Calculated properties

Compound, System, Method, Remark, ΔETS relative to the clean surface (gas-phase reference for both) [eV]
SiH4* → SiH3* + H* on a CoSi(100) slab (Co/Si-terminated) with a preadsorbed EtCp coverage of 1.9 nm⁻², cell cross-section 1.56 nm^2, RPBE//rev-vdW-DF2, the saddle has no imaginary mode on a rigid slab; the saddle is mainly another motion than the bond's breaking; the clean surface's value is doubtful; the clean surface's cell may differ in width, -0.02
elementary step Mo(C6H6)(CO)3(ads) → Mo(cyclo[CCHCHCHCHCH])(CO)3(ads) + H(ads) on Mo(110) precovered with 9.1 CO nm⁻², cell cross-section 1.75 nm^2, rev-vdW-DF2, "this method missed its lab check on clean surfaces' barriers; the barrier may be too high, as the path starts above the reactants' lowest state; it binds differently on the clean surface", 2.25
"transfer of one hydrogen atom from HCOOH* to the surface, leaving HCOO*, on Ir(211) initially covered with 1.6 EtCp groups/nm²", cell cross-section 1.82 nm^2, RPBE//rev-vdW-DF2, the clean surface's cell may differ in width, 0.03
(CH3)2NNH2(ads) → N(CH3)2(ads) + NH2(ads) on EtCp-precovered Rh(111) (1.9 (EtCp) per nm²), cell cross-section 1.57 nm^2, r2SCAN+rVV10//rev-vdW-DF2, the same calculation in rev-vdW-DF2 missed its lab check on clean surfaces' barriers; the slab's lower magnetic state isn't used; the clean surface's cell may differ in width, 0.54
reaction Ru(Me-amd)2(CO)2* → Ru(CH3NC(CH3)NCH2)(Me-amd)(CO)2* + H* on Ru(0001) precovered with 10.1 H per nm², "1.59 nm² cell, Me-amd: N,N'-dimethylacetamidinate", RPBE//rev-vdW-DF2, "a stray imaginary mode, so a lower structure may lie near; the search may have missed a lower arrangement of the layer; the clean surface was searched harder than the layer", 1.47
reaction Mo(N(CH3)2)4* → Mo(CH3NCH2)(N(CH3)2)3* + H* on Si-terminated tetragonal MoSi2(112) precovered with 4.8 I per nm², cell cross-section 1.65 nm^2, r2SCAN+rVV10//rev-vdW-DF2, "the same calculation in rev-vdW-DF2 missed its lab check on clean surfaces' barriers; the layer rearranges into a higher form than its reference, and a lower one may exist; it binds differently on the clean surface", 1.72
reaction IrCl(CO)3* → Ir(CO)3* + Cl* on Si-terminated IrSi(011) (axes b < a < c) precovered with 19.1 Ir per nm², cell cross-section 1.57 nm^2, r2SCAN+rVV10//rev-vdW-DF2, the same calculation in rev-vdW-DF2 missed its lab check on clean surfaces' barriers; the clean surface's value is doubtful; it binds differently on the clean surface; the top lies below the separated reactants or products, -0.74
reaction Cu(dmap)2* → Cu(dmap)* + dmap* on Al-terminated θ-CuAl2(001) precovered with 16.4 H per nm², "1.83 nm² cell, dmap: 1-dimethylamino-2-propoxide", rev-vdW-DF2, "this method missed its lab check on clean surfaces' barriers; the surface itself rearranges; the layer rearranges into a higher form than its reference, and a lower one may exist; may include a further rebuilding of the surface; the clean surface's value is doubtful; it binds differently on the clean surface", 1.12
dissociation of adsorbed Al(CH3)2Cl into adsorbed Al(CH3)Cl and CH3 on the Al/Ir-terminated IrAl(110) surface already bearing 7.8 CH3 per nm², cell cross-section 1.02 nm^2, rev-vdW-DF2, "this method missed its lab check on clean surfaces' barriers; the barrier may be too high, as the path starts above the reactants' lowest state; a structure isn't fully relaxed; it binds differently on the clean surface; the clean surface's value is doubtful", 3.65
the reaction Ru(acac)3* → Ru(CH3C(O)CC(CH3)O)(acac)2* + H* on Al-terminated RuAl(100) precovered with 11.2 H per nm², "1.61 nm² cell, acac: acetylacetonate", optB88-vdW//rev-vdW-DF2, "the same calculation in rev-vdW-DF2 missed its lab check on clean surfaces' barriers; the barrier may be far too high, as the path may not begin at the reactant's lowest pose; it binds differently on the clean surface", -1.11
reaction Ni(iPr-amd)2* → Ni(iPr-amd)* + iPr-amd* on Al/Ni-terminated NiAl(110) precovered with 12.2 Al per nm², "1.64 nm² cell, iPr-amd: N,N'-diisopropylacetamidinate", rev-vdW-DF2, this method missed its lab check on clean surfaces' barriers; the saddle has no imaginary mode on a rigid slab; the surface itself rearranges; the clean surface was searched harder than the layer; it binds differently on the clean surface, -1.38
the reaction TiCl4* + H* → TiCl3* + HCl* on Si-terminated C54-TiSi2(111) precovered with 17.6 H per nm², 1.36 nm² cell, optB88-vdW//rev-vdW-DF2, "the same calculation in rev-vdW-DF2 missed its lab check on clean surfaces' barriers; the layer has a lower arrangement that the search missed; the barrier may be too high, as the path starts above the reactants' lowest state; the surface itself rearranges; the layer rearranges into a higher form than its reference, and a lower one may exist; the search may have missed a lower arrangement of the layer; may include a further rebuilding of the surface; it binds differently on the clean surface", 1.01
the reaction SiH3N(CH3)2* → SiH2N(CH3)2* + H* on Si-terminated PtSi(011) (axes b < a < c) precovered with 15.8 Si per nm², 1.58 nm² cell, RPBE//rev-vdW-DF2, the surface itself rearranges; the search may have missed a lower arrangement of the layer; it binds differently on the clean surface, 0.78
SiH2Cl2* → SiH2Cl* + Cl* on Si-terminated NbSi2(10-12) with 9.1 Cl nm⁻² preadsorbed, cell cross-section 1.53 nm^2, rev-vdW-DF2, "this method missed its lab check on clean surfaces' barriers; the layer has a lower arrangement that the search missed; the surface itself rearranges; counts from the reactant's rearranged layer; the top may be too high, as its layer is in a higher form than the reactant's; the search may have missed a lower arrangement of the layer; may include a further rebuilding of the surface; only an estimate, as no saddle converged; it binds differently on the clean surface", 2.13
reaction TiCl4* + H* → TiCl3* + HCl* on Al-terminated γ-TiAl(110) precovered with 8.8 H per nm², cell cross-section 1.37 nm^2, r2SCAN+rVV10//rev-vdW-DF2, "the same calculation in rev-vdW-DF2 missed its lab check on clean surfaces' barriers; the barrier may be too high, as the path starts above the reactants' lowest state; the energy of spin polarization is rev-vdW-DF2's; the layer rearranges into a higher form than its reference, and a lower one may exist; only an estimate, as no saddle converged; the slab's lower magnetic state isn't used", 0.83
reaction TiCpCl3* → TiCpCl2* + Cl* on Al-terminated Al3Ti(110) precovered with 7.1 CH3 per nm², cell cross-section 1.4 nm^2, rev-vdW-DF2, this method missed its lab check on clean surfaces' barriers; the layer has a lower arrangement that the search missed; the saddle has no imaginary mode on a rigid slab; the program warned about an electronic state; the search may have missed a lower arrangement of the layer; the layer is metastable; it binds differently on the clean surface, 1.14